First-principles data

cubic Co₄MnTi (F4̄3m, no. 216), biaxially strained by +3% in the (001) plane, cell otherwise fixed by MACE-MPA-0 (machine-learned potential) -> energy relative to the unstrained cell 22.33 meV/atom, mean in-plane stress, positive in tension 8.918 GPa
Cs2MnBr4 (I4/mmm) by GGA-PBEsol (remark: not the ground state) -> magnetic moment 0.71 μB/atom
FePtPd3Ir3 (Pmm2), on the lattice of FePtPd3Ni3 by r²SCAN -> magnetic moment 0.46 μB/atom
tetragonal Fe₃GeO₄ (I4̄2m, no. 121) by HSE (remark: not the ground state) -> density of states within about 0.2 eV of the Fermi level 0.140 states/eV per atom, spin polarisation near the Fermi level -100 %, largest spin moment on one atom 3.764 μB
tetragonal PtCdBa (P4/nmm, no. 129), biaxially strained by +2.4% in the (001) plane by PET-OMAD-S (machine-learned potential) -> volume 26.7 Å³/atom
TaIrCoZn (F-43m) by GGA-PBEsol -> elastic Debye temperature 298.2 K
tetragonal TaP (I4₁md, no. 109) by r²SCAN -> elastic constant C44 117.2 GPa, Poisson's ratio (Hill average) 0.259, longitudinal speed of sound in a polycrystal 5.825 km/s, transverse speed of sound in a polycrystal 3.321 km/s, elastic Debye temperature 438.2 K
orthorhombic ZnFe₂Sc₂ (Immm, no. 71) by PBEsol+SOC -> density of states within about 0.2 eV of the Fermi level 1.030 states/eV per atom, largest spin moment on one atom 1.244 μB, largest orbital moment on one atom, in size 0.044 μB
MgNi4Ga3 (R-3m) by GGA-PBEsol -> volume 12.3 Å³/atom
rhombohedral KClF₆ (R3̄m, no. 166), biaxially strained by +1.6% in the (112̄0) plane, cell otherwise fixed by r²SCAN -> energy relative to the unstrained cell -0.067 meV/atom, mean in-plane stress, positive in tension 0.661 GPa
tetragonal Mo₃NbTa₂ (I4/mmm, no. 139), I4/mmm-ordered, unlike-pair fraction 56% by PET-OMat-S (machine-learned potential) -> energy relative to the P4/mmm order 0.682 meV/atom
monoclinic Cu₂UP₂O₁₀ (C2/m, no. 12), biaxially strained by +2% in the (010) plane by GGA-PBEsol -> longest distance from O to its first shell of neighbours 1.812 Å, strain normal to the (010) plane -1.472 %
rhombohedral Li₄BaSb₂ (R3̄m, no. 166) by HSE03 -> calculated smallest direct gap 1.524 eV, median energy of the optical transitions 3.721 eV
tetragonal InNi₅P (P4/mmm, no. 123) by SevenNet-l3i5 (machine-learned potential) -> formation energy -0.31 eV/atom
tetragonal ordered Ba₀.₅Sr₀.₅O (P4/mmm, no. 123) by GGA-PBEsol -> shear modulus (Hill average) 45.76 GPa, Young's modulus (Hill average) 116.2 GPa, elastic constant C11 143.0 GPa, elastic constant C12 59.73 GPa, elastic constant C13 49.27 GPa
tetragonal TcPb₂O₄ (I4/mmm, no. 139) by MACE-MPA-0 (machine-learned potential) -> lowest optical phonon at the zone centre (negative if imaginary) -83.38 cm⁻¹